According to DFT (LDA), CdMgSSe (R3m) (remark: doubtful: it includes the strain energy of another functional's geometry) has a ΔH_f of -0.97 eV per atom. At the DFT (PBEsol) level, monoclinic K2SrCd2S4 (C2/m) shows a ΔH_f of -1.18 eV per atom. At the optB88-vdW level, orthorhombic In5AlP6 (Pmm2) (remark: doubtful: it includes the strain energy of another functional's geometry) shows a ΔH_f of -0.29 eV per atom. According to PET-OMat-S (machine-learned potential), monoclinic AlSnGe2C3N (Pm) has a ΔH_f of 0.18 eV per atom.